DFT results

Q: What does DFT (r2SCAN) give for hexagonal In<sub>3</sub>PO<sub>4</sub> (#173)?
A: The maximum phonon wavenumber is 1015 cm^-1, the maximum ω<sub>LO</sub>(Γ) is 1011 cm^-1, the mean vibrational frequency is 328 cm^-1, the Debye temperature θ<sub>D</sub> from the average phonon frequency is 629 K, the width of the largest phonon bandgap is 335 cm^-1 and the zero-point vibrational energy (ZPVE) is 61.0 meV atom⁻¹.

Q: What does DFT (r2SCAN) give for orthorhombic tantalum(V) nitride?
A: The mean polar LO phonon energy is 85 meV.

Task: estimate the DFT (r2SCAN) result for monoclinic CuAs<sub>2</sub>O<sub>6</sub> (#12) (at 600 K).
Answer: cubic anharmonicity of the forces at classical thermal amplitudes as a percentage of the harmonic term 16, four-phonon scattering as a percentage of all scattering of heat-carrying phonons 14 and off-diagonal contribution to lattice thermal conductivity in percent 7

Task: estimate the HSE06 with spin–orbit coupling result for electrons as charge carriers in trigonal PtSeS (#156).
Answer: peak τ-scaled power factor σS²/τ at 300 K 44 ×10¹⁰ W/(m K² s), peak τ-scaled power factor σS²/τ at 600 K 120 ×10¹⁰ W/(m K² s) and peak τ-scaled power factor σS²/τ at 900 K 180 ×10¹⁰ W/(m K² s)

Q: What does r2SCAN+rVV10 and HSE06 give for triclinic C<sub>10</sub>H<sub>8</sub>MnN<sub>6</sub>O<sub>4</sub>S<sub>2</sub> (#2)?
A: The low-frequency dielectric constant is 5.2.

Q: What does r2SCAN+rVV10 give for monoclinic Ba<sub>6</sub>TeSe<sub>5</sub> (#12) (at 600 K)?
A: The phonon thermal conductivity is 2.3 W/m·K, the κ<sub>L</sub> (isotopically pure) is 2.3 W/m·K, the lattice thermal conductivity κ<sub>L</sub> for 100 nm grains is 1.8 W/m·K, the lattice heat diffusivity is 2.0 mm²/s, the constant-volume heat capacity is 1.11 MJ/(m³ K) and the mode-heat-capacity-weighted average anharmonic linewidth as a percentage of frequency is 2.9.

Task: estimate the hybrid DFT (HSE06) result for TlI-type thallium(I) bromide.
Answer: optical dielectric constant 5.24, refractive index (RI) 2.29, optical birefringence 0.142, normal-incidence reflectivity from ε<sub>∞</sub> 0.154 and α<sub>e</sub> 9.14 Å³ per formula unit
As measured, TlBr (cubic, Pm-3m) has an electronic permittivity of 5.34 and a refractive index of 2.418 (at 589 nm).

Q: What does r2SCAN with spin–orbit coupling give for holes in monoclinic Hf<sub>2</sub>TiS<sub>6</sub> (#12) (remark: The undoped crystal's own electrons and holes change the coefficient by 10 μV/K or more up to 10¹⁸ per cm³ at 600 K and up to 10¹⁹ at 900 K, and the second set's often at heavier doping and lower temperature too. Those values hang on the gap, and on giving electrons and holes the same relaxation time. r2SCAN usually makes a gap too narrow. HSE06 gives these bands a gap of 1.28 eV)?
A: The Seebeck coefficient S at T = 600 K and doping concentration 1e+18 cm⁻³ is 576 μV/K, the Seebeck coefficient S at T = 600 K and doping concentration 1e+19 cm⁻³ is 460 μV/K, the Seebeck coefficient S at T = 600 K and doping concentration 1e+20 cm⁻³ is 265 μV/K and the Seebeck coefficient S at T = 600 K and doping concentration 1e+21 cm⁻³ is 98 μV/K.

Task: estimate the DFT (r2SCAN) result for RhSi3P2 (P1).
Answer: powder SHG coefficient 93.0 pm/V, d<sub>max</sub> for E(2ω) ∥ E(ω) 216 pm/V and Miller's delta 0.024 pm/V

Task: estimate the DFT (r2SCAN) result for cubic Ca<sub>3</sub>Ir<sub>4</sub>Ge<sub>4</sub> (#217).
Answer: average second-order on-site IFC of Ca atoms 61 N/m, average second-order on-site IFC of Ir atoms 212 N/m and average second-order on-site IFC of Ge atoms 187 N/m

Q: What does r2SCAN+rVV10 give for tetragonal lutetium oxyiodide (LuOI) (#129) (at 600 K)?
A: The frequency at 50% cumulative lattice thermal conductivity for 100 nm grains is 74 cm^-1 and the frequency at 90% cumulative lattice thermal conductivity for 100 nm grains is 454 cm^-1.

Task: estimate the DFT (r2SCAN) result for Cu2GaAlTe4 (I-4).
Answer: ordinary refractive index 3.163 and refractive index n<sub>c</sub> (E ∥ c) 3.160

Task: estimate the r2SCAN with spin–orbit coupling result for holes in CrVO4-type thallium(III) phosphate.
Answer: peak τ-scaled power factor σS²/τ at 300 K 12 ×10¹⁰ W/(m K² s), peak τ-scaled power factor σS²/τ at 600 K 31 ×10¹⁰ W/(m K² s) and peak τ-scaled power factor σS²/τ at 900 K 43 ×10¹⁰ W/(m K² s)

Task: estimate the DFT (r2SCAN) result for La2O2(CN2) (P-3m1).
Answer: highest infrared-active longitudinal optical mode frequency 2190 cm^-1

Q: What does r2SCAN+rVV10 give for monoclinic PtGeSe<sub>4</sub> (#12) (at 600 K)?
A: The a-axis lattice thermal conductivity is 1.2 W/m·K, the b-axis lattice thermal conductivity is 10 W/m·K and the lattice thermal conductivity along the c axis is 10 W/m·K.

Q: What does DFT (r2SCAN) give for orthorhombic AlAsTe (#29) (at 600 K)?
A: The a-axis lattice thermal conductivity is 2.7 W/m·K, the b-axis lattice thermal conductivity is 2.2 W/m·K and the lattice thermal conductivity along the c axis is 2.8 W/m·K.

Q: What does HSE06 with spin–orbit coupling give for electrons as charge carriers in brownmillerite-type dicalcium aluminate?
A: The Seebeck coefficient S at T = 600 K and doping concentration 1e+18 cm⁻³ is -487 μV/K, the Seebeck coefficient S at T = 600 K and doping concentration 1e+19 cm⁻³ is -292 μV/K and the Seebeck coefficient S at T = 600 K and doping concentration 1e+20 cm⁻³ is -120 μV/K.

Task: estimate the r2SCAN with spin–orbit coupling result for holes in triclinic BaZnSn<sub>2</sub>F<sub>8</sub> (#2).
Answer: peak τ-scaled power factor σS²/τ at 300 K 12 ×10¹⁰ W/(m K² s), peak τ-scaled power factor σS²/τ at 600 K 22 ×10¹⁰ W/(m K² s) and peak τ-scaled power factor σS²/τ at 900 K 27 ×10¹⁰ W/(m K² s)

Q: What does DFT (r2SCAN) give for Bi14Mo5O36 (C2)?
A: The spontaneous polarization P<sub>s</sub> is 39.6 μC cm⁻², the upper bound on the polarization switching barrier is 68.3 meV atom⁻¹, the upper bound on the polar well depth is 68.3 meV atom⁻¹, the upper bound on the theoretical polarization switching field is 79.6 MV/cm and the energy difference ΔE (non-polar reference minus polar structure) is 68.3 meV atom⁻¹.

Q: What does HSE06 with spin–orbit coupling give for electrons as charge carriers in α-yttrium sulfide fluoride (#129)?
A: The Seebeck coefficient S at T = 300 K and doping concentration 1e+18 cm⁻³ is -385 μV/K, the Seebeck coefficient S at T = 300 K and doping concentration 1e+19 cm⁻³ is -196 μV/K and the Seebeck coefficient S at T = 300 K and doping concentration 1e+20 cm⁻³ is -59 μV/K.

Task: estimate the r2SCAN with spin–orbit coupling result for holes in trigonal AlSiTe<sub>3</sub> (#162) (remark: The undoped crystal's own electrons and holes change the coefficient by 10 μV/K or more up to 10¹⁸ per cm³ at 900 K, and the second set's often at heavier doping and lower temperature too. Those values hang on the gap, and on giving electrons and holes the same relaxation time. r2SCAN usually makes a gap too narrow. HSE06 gives these bands a gap of 1.47 eV).
Answer: peak τ-scaled power factor σS²/τ at 300 K 19 ×10¹⁰ W/(m K² s), peak τ-scaled power factor σS²/τ at 600 K 42 ×10¹⁰ W/(m K² s) and peak τ-scaled power factor σS²/τ at 900 K 58 ×10¹⁰ W/(m K² s)

Q: What does HSE06 with spin–orbit coupling give for holes in Zn2TiO4 (Fd-3m)?
A: The Seebeck coefficient S at T = 900 K and doping concentration 1e+18 cm⁻³ is 828 μV/K, the Seebeck coefficient S at T = 900 K and doping concentration 1e+19 cm⁻³ is 630 μV/K, the Seebeck coefficient S at T = 900 K and doping concentration 1e+20 cm⁻³ is 433 μV/K and the Seebeck coefficient S at T = 900 K and doping concentration 1e+21 cm⁻³ is 245 μV/K.

Q: What does DFT (r2SCAN) give for orthorhombic CaY<sub>2</sub>O<sub>4</sub> (#62)?
A: The c<sub>v</sub> at 298 K is 0.512 J/g·K.

Task: estimate the DFT (r2SCAN) result for rhombohedral Ba<sub>3</sub>W<sub>2</sub>O<sub>9</sub> (#167).
Answer: average second-order on-site IFC of Ba atoms 83 N/m, average second-order on-site IFC of W atoms 769 N/m and average second-order on-site IFC of O atoms 221 N/m

Task: estimate the r2SCAN+rVV10 result for Cu2Al2Te3S (C2).
Answer: average second-order on-site IFC of Cu atoms 65 N/m, average second-order on-site IFC of Al atoms 149 N/m, average second-order on-site IFC of Te atoms 139 N/m and average second-order on-site IFC of S atoms 152 N/m

Task: estimate the HSE06 with spin–orbit coupling result for holes in monoclinic AgCuO<sub>2</sub> (#12).
Answer: Seebeck coefficient S at T = 300 K and doping concentration 1e+18 cm⁻³ 683 μV/K, Seebeck coefficient S at T = 300 K and doping concentration 1e+19 cm⁻³ 485 μV/K, Seebeck coefficient S at T = 300 K and doping concentration 1e+20 cm⁻³ 290 μV/K and Seebeck coefficient S at T = 300 K and doping concentration 1e+21 cm⁻³ 118 μV/K

Task: estimate the DFT (r2SCAN) result for PrBi2O4I (P4/mmm).
Answer: maximum phonon wavenumber 531 cm^-1, mean vibrational frequency 236 cm^-1, Debye temperature θ<sub>D</sub> from the average phonon frequency 453 K, width of the largest phonon bandgap 0 cm^-1, zero-point vibrational energy (ZPVE) 43.9 meV atom⁻¹ and c<sub>v</sub> at 298 K 0.232 J/g·K

Task: estimate the DFT (r2SCAN) result for perovskite praseodymium scandate (at 600 K).
Answer: wavenumber below which vibrational modes carry 50% of the heat current 57 cm^-1 and wavenumber below which vibrational modes carry 90% of the heat current 251 cm^-1

Task: estimate the DFT (r2SCAN) result for AgInS2 (Pna21).
Answer: frequency of the strongest IR mode 277 cm^-1, intensity of the strongest IR band 188 km/mol, summed IR intensity ΣI_IR 1033 km/mol and highest infrared-active longitudinal optical mode frequency 343 cm^-1

Q: What does r2SCAN with spin–orbit coupling give for holes in Hg3BeS4 (I-42m) (remark: The undoped crystal's own electrons and holes change the coefficient by 10 μV/K or more up to 10¹⁸ per cm³ at 900 K, and the second set's often at heavier doping and lower temperature too. Those values hang on the gap, and on giving electrons and holes the same relaxation time. r2SCAN usually makes a gap too narrow. HSE06 gives these bands a gap of 1.38 eV)?
A: The Seebeck coefficient S at T = 600 K and doping concentration 1e+18 cm⁻³ is 687 μV/K, the Seebeck coefficient S at T = 600 K and doping concentration 1e+19 cm⁻³ is 491 μV/K, the Seebeck coefficient S at T = 600 K and doping concentration 1e+20 cm⁻³ is 300 μV/K and the Seebeck coefficient S at T = 600 K and doping concentration 1e+21 cm⁻³ is 141 μV/K.

Task: estimate the DFT (r2SCAN) result for CaZrRuO6 (P-31c).
Answer: rms displacement of O along c at 298 K 0.104 angstrom and u<sub>rms</sub> of O perpendicular to c at 298 K 0.096 angstrom

Task: estimate the DFT (r2SCAN) result for BaAl4O7 (C2/c).
Answer: highest infrared-active longitudinal optical mode frequency 1019 cm^-1